{"formula": "In₅Bi₃", "sg": "I4/mcm", "case": "-1.5% axial strain in the [110] direction", "xc": "PBE", "average DOS within approximately ±0.4 eV of the Fermi level [states/eV per atom]": 0.524, "energy difference ΔE with respect to the unstrained lattice [meV/atom]": 0.875, "σ_uniaxial (tensile > 0) [GPa]": -0.475}